{"formula": "CaLa4Se5", "sg": "No. 87", "case": "Te_Se center (next to 1 Ca and 5 La), 1 in 15", "xc": "PET-MAD-S 1.6 (machine-learned potential)", "substitution energy [eV]": 1.01}
{"formula": "Cs2ThI6", "sg": "No. 164", "case": "(10-10)-oriented surface, 14.5 Å film", "xc": "GGA-PBEsol", "ionization potential [eV]": 5.58}
{"formula": "In6PAs2Sb3", "sg": "P3m1", "xc": "r²SCAN", "lattice constant a [Å]": 4.453, "lattice constant c [Å]": 21.89}
{"formula": "Mg5Pd4Sn", "sg": "No. 123", "case": "In_Mg center (site 3 of 3), 1 in 20", "xc": "GGA-PBEsol", "density of states within about 0.4 eV of the Fermi level [states/eV per atom]": 0.330}
{"formula": "HgVO3", "sg": "No. 2", "xc": "rev-vdW-DF2", "volume [Å³ per atom]": 14.7}
{"formula": "hexagonal LaH3O3", "case": "Li_i (q = 0) center, 28-atom cell, from the pure elements", "xc": "WC", "remark": "doubtful: it includes the strain energy of another functional's geometry", "formation energy [eV]": 0.37}
{"formula": "ScSeCl", "sg": "Pmmn", "xc": "rVV10", "bulk modulus [GPa]": 32}
{"formula": "BaAuBiSe3", "sg": "No. 11", "case": "(010)-oriented surface, 8.5 Å film", "xc": "HSE", "remark": "doubtful: the cells may differ in a second way, such as a distortion that only some of them made, so their differences needn't come from the stated change", "computed smallest direct gap [eV]": 1.969}
{"formula": "CaNi4Sn6", "sg": "No. 121", "xc": "MACE-MPA-0 (machine-learned potential)", "formation energy [eV per atom]": -0.29}
{"formula": "Re3SnS4Te4", "sg": "R3m", "case": "neutral S vacancy (next to 2 Re), 24-atom cell", "xc": "GGA-PBEsol", "density of states within about 0.4 eV of the Fermi level [states/eV per atom]": 0.430}
{"formula": "SrPt2Ge", "sg": "No. 194", "case": "(10-10)-oriented surface, 3.8 Å film", "xc": "r²SCAN", "work function [eV]": 4.48}
{"formula": "Sc4CSb2", "sg": "No. 139", "case": "Pb_Sb center, 1 in 10", "xc": "r²SCAN", "density of states within about 0.4 eV of the Fermi level [states/eV per atom]": 0.708}